{"formula": "Sn₂LaLiO₆", "sg": "Pmm2, orthorhombic", "xc": "PBE+D3(BJ)", "remark": "doubtful: it includes the strain energy of another functional's geometry", "formation energy from the elements [eV per atom]": -2.16}
{"formula": "GaCo₅La", "sg": "P6₃/mmc, hexagonal", "xc": "DFT-PBE", "magnetic moment [μB/atom]": 0.86}
{"formula": "MoLiN₂", "sg": "R3m, rhombohedral", "case": "+2% (101̄0) biaxial strain", "xc": "SevenNet-l3i5 (machine-learned potential)", "mean atomic volume [Å^3/atom]": 10.2}
{"formula": "MoSnSe₂Te₂", "sg": "P6̄m2, hexagonal", "xc": "rev-vdW-DF2", "D(E) averaged from about 0.2 eV below to about 0.2 eV above E_F [states/eV per atom]": 0.260}
{"formula": "alpha-iron", "xc": "AM05", "single-crystal elastic constant C12 [GPa]": 180.3, "single-crystal elastic constant C44 [GPa]": 126.4, "largest local spin magnetic moment μ_spin [μ_B]": 2.103, "observed": "C12 140 GPa (α, 298 K), C44 116 GPa (α (ferrite), single crystal), ordered moment 2.2 μB (bcc, for Fe, 0 K, neutron diffraction)"}
{"formula": "SbInSe₂Te", "case": "2D form, both in-plane lattice constants changed by +2%", "xc": "HSE06@PBE", "calculated band gap E_g [eV]": 0.75}
{"formula": "W₂VN₃", "sg": "R32, rhombohedral", "xc": "SevenNet-l3i5 (machine-learned potential)", "G_H [GPa]": 121.8, "isotropic Young's modulus in the Voigt–Reuss–Hill (VRH) scheme [GPa]": 325.3, "single-crystal elastic constant C11 [GPa]": 479.5, "single-crystal elastic constant C12 [GPa]": 241.7, "single-crystal elastic constant C13 [GPa]": 222.6, "single-crystal elastic constant C33 [GPa]": 664.8}
{"formula": "WSnAl₂O₈", "sg": "Cm, monoclinic", "case": "+3.38% shear, axes [100] and [010]", "xc": "HSE06@PBE", "calculated smallest direct gap [eV]": 3.945}